A nanosheet of WMoTe4 (tungsten molybdenum telluride) (Pmn21) (1L nanosheet) was studied in PBE+D3(BJ), where its cleaving energy equals 0.57 J/m².
A Cl atom occupying a S lattice site (ClS) in 1T-hafnium disulfide (doped at 1 in 18, biaxially strained by -3% in the (0001) plane) was studied in PBE+D3(BJ), where its length of lattice vector a equals 3.497 Å, its unit-cell edge length c equals 5.848 Å, its mean dopant–neighbour distance over the 3 closest atoms equals 2.632 Å and its atomic volume change ΔΩ/Ω_0 equals 0.473 %.
A (100) slab of SrCu2O3 (strontium copper oxide) (Pmmn) (6.0 Å thick) was studied in PBEsol, where its average DOS within approximately ±0.2 eV of the Fermi level equals 0.691 states/eV per atom.
Within PBE+D3, the (11-20) surface of wurtzite CdTe (P63mc) (11.7 Å film) is found to have an ionization potential (IP) of 5.34 eV. Experimentally, CdTe (F-43m) has an ionisation energy of 5.8 eV.
Within PET-OMat-S (machine-learned potential), neutral C on the N site (CN) in Hf5CN4 (I4/m) (relative to the pure elements, supercell of 30 atoms) is found to have an energy of formation of 1.34 eV.
a (11-20)-oriented WC-type zirconium monotelluride surface (3.8 Å thick) was studied in PET-OMAD-S (machine-learned potential), where its specific surface energy equals 1.08 J/m².
Within r2SCAN+rVV10, a (010)-oriented TiSi2-type titanium digermanide surface (8.5 Å thick) is found to have an average DOS within approximately ±0.2 eV of the Fermi level of 0.479 states/eV per atom.
A nanosheet of FeCoTe2 (iron cobalt telluride) (P-4m2) (1L nanosheet) was studied in rev-vdW-DF2 (remark: doubtful), where its E_form equals 0.05 eV atom⁻¹.
A (11-20) slab of In2AlSb3 (indium aluminum antimonide) (P3m1) (6.7 Å thick) was studied in HSEsol, where its E_vac − E_CBM equals 4.61 eV.
Within HSE03, a (11-20) slab of SnSi3 (tin silicide) (P3m1) (H-passivated thin film, t = 8.1 Å) is found to have a calculated bandgap of 1.99 eV.
intermetallic CrCo2 (I4/mmm) was studied in PBEsol, where its length of lattice vector a equals 2.441 Å, its unit-cell edge length c equals 10.32 Å, its mass density equals 9.172 g/cm3, its average distance from each atom to its closest neighbor equals 2.435 Å and its smallest interatomic separation equals 2.435 Å.
A nanosheet of 3R-molybdenum disulfide (R3m) (2 monolayers) was studied in PBEsol, where its directional harmonic mean hole mass ⟨1/m_h*⟩⁻¹ equals 0.983 mₑ.
Within r2SCAN+D3(BJ), a nanosheet of skippenite (Bi2Se2Te) (R-3m) (3 monolayers) is found to have an average distance from each atom to its closest neighbor of 2.940 Å, a separation of the outermost nuclei along the surface normal of 27.16 Å and an average spacing between neighboring layers of 9.954 Å.
a (100)-oriented Cr3GeN surface (P-421m) (5.3 Å thick) was studied in PBE (remark: doubtful: the average over energy may be far from the value at the Fermi level itself, and can even change the other way), where its average DOS within approximately ±0.2 eV of the Fermi level equals 1.060 states/eV per atom.
a (100)-oriented GeTiO4 surface (Cmmm) (16.2 Å thick) was studied in PBE, where its average distance from each atom to its closest neighbor equals 1.887 Å, its slab thickness d between the centres of the outermost atoms equals 15.47 Å and its smallest interatomic separation equals 1.817 Å.
Within MACE-MPA-0 (machine-learned potential), the (10-10) surface of CdMgO2 (R-3m) (3.6 Å film) is found to have a specific surface energy of 1.22 J/m².
A Br atom occupying a S lattice site (BrS) (6-fold site) in a sheet of GeBi2S2Te2 (1 out of 8) was studied in PBE (remark: doubtful), where its total spin magnetic moment of the cell equals 0.000 Bohr magnetons and its largest single-site spin moment (m_max) equals 0.000 Bohr magnetons.
a (001)-oriented α-cristobalite silica surface (8.8 Å thick) was studied in PW91 (remark: doubtful: it includes the strain energy of another functional's geometry), where its specific surface energy equals 1.89 J/m². In the lab, SiO2 (phase not stated) shows a mean surface energy of 0.287 J/m².
a (001)-oriented scheelite-type NaO4I surface (11.7 Å thick) was studied in r²SCAN (remark: doubtful), where its calculated minimum direct energy gap equals 2.815 eV.
Within PBE, Fe substituting for Co (site 4 of 4) in Co8GeSi7 (R3) (1 in 16) (remark: doubtful: it includes the strain energy of another functional's geometry) is found to have an energy of substitution of 0.32 eV.
Within PET-OMat-S (machine-learned potential), Rb2PtC2 (rubidium platinum carbide) (P-3m1) is found to have an E_form of -0.14 eV atom⁻¹.
Within r2SCAN+SOC, a (001)-oriented Hf3CN2 surface (Immm) (19.3 Å thick) is found to have a WF of 2.75 eV.
A (100) slab of argutite (germanium dioxide) (13.3 Å thick) was studied in HSE06@PBE, where its ionization potential (IP) equals 9.73 eV.
TiMoN2 (titanium molybdenum nitride) (P-6m2) was studied in PBE, where its average DOS within approximately ±0.4 eV of the Fermi level equals 0.504 states/eV per atom.